DFT results

Calculations on aluminum arsenate (AlAsO4) [Cmmm, orthorhombic] with DFT-HSE06 yield a theoretical minimum vertical gap between the valence and conduction bands of 3.58 eV.

With DFT-HSE06, we obtain for Pb3MoO6 [Cmc21, orthorhombic] a theoretical minimum vertical gap between the valence and conduction bands of 3.80 eV, a mass density of 7.02 g/cc and an energy relative to the most stable decomposition products of 32 meV/atom.

Calculations on ordered MgSe0.5S0.5 [P4/mmm, tetragonal] with r2SCAN+rVV10 yield a theoretical minimum vertical gap between the valence and conduction bands of 2.93 eV.

With DFT-HSE06, we obtain for Pt3SeS2 [C2/c, monoclinic] a theoretical minimum vertical gap between the valence and conduction bands of 1.55 eV.